{"formula": "Au₂Ga", "sg": "#36", "case": "r2SCAN-relaxed structure, a < c < b", "xc": "HSE06 + Boltzmann transport with a constant relaxation time", "remark": "the same calculation in r2SCAN missed its lab check on Hall coefficients for a constant mean free path", "normal Hall coefficient at 295 K (low field along a, negative for n-type conduction) [×10⁻¹⁰ m³/C]": -6.26, "low-field ordinary Hall constant at 295 K for a field applied along the b direction (positive if hole-like) [×10⁻¹⁰ m³/C]": 1.60, "weak-field ordinary Hall constant at 295 K for a c-axis field (positive if hole-like) [×10⁻¹⁰ m³/C]": 5.22, "directionally averaged low-field Hall coefficient R_0 at T = 295 K [×10⁻¹⁰ m³/C]": 0.190}
{"formula": "amorphous In-Ga-Zn oxide (In:Ga:Zn = 2:1:3)", "case": "In atom (bonded to 6 O at 2.09 to 2.47 Å), defect-free, quenched sample 2", "xc": "LAK on r²SCAN geometries", "remark": "such values missed their lab check, which had only other elements; a learned potential made the glass; the sign means little, as η is near 1", "¹¹⁵In quadrupolar coupling constant C_Q [MHz]": -227}
{"formula": "hydroxylated (1̄11) face of monoclinic-phase HfO₂ with singly coordinated OH at 2.3 nm⁻² and bridging OH at 2.3 nm⁻²", "case": "band of the symmetric Si-C stretch of CH3 bonded to Si (one mode per cell) at the reacting site after the step O-H* + SiMe3Cl → O-SiMe3* + HCl, 1.3 nm² supercell", "xc": "PBEsol", "remark": "not checked against measurements; the product may have lower forms", "IR intensity per cell with the field normal to the surface [km/mol]": 0.7}
{"formula": "HCl on α-cristobalite SiO₂ (101) with 4.9 NH₂ per square nanometre", "case": "undissociated, 0.61 molecules/nm²", "xc": "r²SCAN+rVV10", "remark": "not checked against measurements; the surface is metastable, as it has a lower form; at best metastable, as a reacted form is lower in r2SCAN+rVV10", "ΔE_ads (negative means binding) [eV]": -0.45}
{"formula": "ZrSiO4", "sg": "I41/amd", "case": "F migration by the interstitial mechanism, path: the lowest for long-range travel along one line, charge -1", "xc": "r2SCAN", "remark": "a rival form or path lies close; not checked against measurements", "energy barrier to migration with the cell volume changed hydrostatically by -1.5% [eV]": 0.129, "energy barrier to migration with the cell volume changed hydrostatically by +1.5% [eV]": 0.140, "migration energy at -2% biaxial strain in the (001) plane [eV]": 0.046, "migration energy at +2% biaxial strain in the (001) plane [eV]": 0.242, "E_m under [100] uniaxial stress at -1% strain (most favourable orientation) [eV]": 0.106, "E_m under [100] uniaxial stress at +1% strain (most favourable orientation) [eV]": 0.154}
{"formula": "amorphous InGaZnO4 with 6.9 OH per nm²", "case": "C atom (in C6H18N3Si; bonded to 3 H and N; one of 6 alike) of reacted SiH(NMe2)3 (split into C6H18N3Si (on O) and H (on Ga)), coverage 0.86 per nm²", "xc": "r²SCAN+rVV10", "remark": "one small patch, and a learned potential made the glass; the surface is metastable, as it has a lower form; other products may be lower", "shortest C–H bond length [Å]": 1.09, "C-H bond length (max) [Å]": 1.10, "d(C–N) [Å]": 1.45, "vertical distance above the highest heavy atom of the adsorbate-free surface [Å]": 2.8}
{"formula": "gaseous TaCl3Br", "case": "name: bromotrichlorotantalum", "xc": "ωB97M-V//ωB97X-D3(BJ)", "E(cation//cation) − E(cation//neutral) [eV]": -0.45}
{"formula": "clean W(110)", "case": "reaction [CH3S]* + Hf(NMe2)4 → NMe2* + [CH3S]Hf(NMe2)3 (Hf(NMe2)4 = tetrakis(dimethylamido)hafnium) at a full inhibitor layer of methanethiol (bound by MeSH → CH3S* + ½ H2; 8.1 per nm²), less one molecule per cell,, A = 1.48 nm², P = 10 Pa", "xc": "transition-state theory on optB88-vdW//r²SCAN+rVV10", "remark": "not checked against measurements; an inhibitor lifts off the surface, over an unknown barrier; from a constrained structure, not a true saddle; the final products' energy is unknown; the reference layer relaxed to a lower form; with estimated vibrations", "log10 of the site-normalised net rate (s⁻¹) at 150 °C, parallel reactions not considered": -35.3, "log10 of the site-normalised net rate (s⁻¹) at 250 °C, parallel reactions not considered": -29.9, "log10 of the site-normalised net rate (s⁻¹) at 350 °C, parallel reactions not considered": -26.2}
{"formula": "diamond cubic elemental silicon", "case": "substitutional F atom (FSi), RTA at 300 K, 1×10²⁰ cm⁻³ defects in the +1 charge state, F displaced from the lattice site on relaxation, without phonon–carrier scattering", "xc": "PBEsol (partly with r²SCAN force constants) + T-matrix and Boltzmann transport", "remark": "the same calculation in r2SCAN missed its lab check on dopants that give free carriers; from a small supercell, whose images affect the defect strongly; rough, as an atom is too loosely held to be harmonic", "frequency below which phonons carry 50% of the heat [THz]": 1.8, "phonon mean free path at 50% cumulative thermal conductivity [nm]": 60}
{"formula": "dissociation of adsorbed SiFI₂ into adsorbed SiFI and I on Si/Ti-terminated C54 TiSi₂(131) (a < b < c setting)", "xc": "r²SCAN+rVV10//rev-vdW-DF2", "remark": "the same calculation in rev-vdW-DF2 missed its lab check; the barrier may be far too high, as the path may not begin at the reactant's lowest pose", "forward barrier E_a,fwd, referenced to the adsorbed reactant [eV]": 0.30}
{"formula": "t-Hf₀.₅Zr₀.₅O₂:Ba (P42/nmc) with 3.12% Ba on the cation sublattice and 1.56% charge-compensating V_O on the O sublattice", "case": "in-plane cell vectors of the polar phase's (001) plane scaled by -2% biaxial strain, own orientation of lowest energy, one special quasi-random Zr₁₆Hf₁₅BaO₆₃ cell", "xc": "HSE06 on r²SCAN+rVV10 geometries", "remark": "not checked against measurements; the tetragonal cell is distorted, and is tetragonal only on average", "computed VBM–CBM gap (counting any defect levels) [eV]": 5.45}
{"formula": "amorphous gallium zinc oxide (Ga:Zn = 1:5) with self-trapped holes forming a peroxide defect of charge +2", "case": "averaged over VBM sites", "xc": "HSE06", "remark": "a learned potential made the glass; not checked against measurements, and a related check on crystals missed", "(0/2+) transition level below the conduction band [eV]": 1.92, "(0/2+) transition level above the valence band [eV]": 0.61}
{"formula": "clean TiN(100) surface", "case": "reaction Ru(EtCp)2 → C14H17Ru* + H* (by C-H scission, on the surface's metal atoms; Ru(EtCp)2 = bis(ethylcyclopentadienyl)ruthenium) at a full inhibitor layer of 1,3-dimethylimidazol-2-ylidene (bound by IMe → C5H7N2* + ½ H2; 3.4 per nm²), less one molecule per cell,, A = 1.78 nm², P = 10 Pa", "xc": "transition-state theory on rev-vdW-DF2//r²SCAN+rVV10", "remark": "not checked against measurements; a higher saddle may lie on the way; an unconfirmed saddle; assumes that the H is carried off; other bonds change too; with estimated vibrations", "log10 of the site-normalised net rate (s⁻¹) at 150 °C, parallel reactions not considered": -12.7, "log10 of the site-normalised net rate (s⁻¹) at 250 °C, parallel reactions not considered": -10.5, "log10 of the site-normalised net rate (s⁻¹) at 350 °C, parallel reactions not considered": -8.9}
{"formula": "Ru(0001), with a quarter layer of O in hcp hollows (2×2)", "case": "surface O atom (bonded to 2 Ru, and to C of the adsorbate; 0.6 Å above the adsorbate-free surface's top heavy atom) beside intact adsorbed benzaldehyde, coverage 0.99 per nm²", "xc": "r²SCAN ΔSCF on r²SCAN+rVV10 geometries", "remark": "its lab check passed, but had no case like this; a bond of the surface opens", "O 1s core-electron binding energy (CEBE) from E_F on a scale anchored to one measured line [eV]": 530.47}
{"formula": "amorphous Si3N4 with 4.3 NH2 and 4.3 NH per nm²", "case": "tricarbonyl(2,3-dimethylbutadiene)ruthenium adsorbed on a full inhibitor layer of butanal (bound by butanal → C4H8O*; 0.9 per nm²), 1.16 nm² cell, gas at 10 Pa", "xc": "transition-state theory on optB88-vdW//r²SCAN+rVV10", "remark": "not checked against measurements; one patch of a glass that a learned potential made; the slab has a lower form; with estimated vibrations", "log10(θ) at adsorption-desorption equilibrium for the intact molecule, 250 °C, reactions ignored": -5.9}
{"formula": "an O vacancy near the interface of SiO2 on Si(001) (model 2)", "case": "0.3 Å into the amorphous SiO2 from interface 1, total charge +1, reaction: among the atoms of Si-H-Si, a step that breaks Si-H and forms Si-Si and O-H", "xc": "HISS", "remark": "one path at one site in one model; not checked against measurements", "ΔE = E_final − E_initial [eV]": 1.06}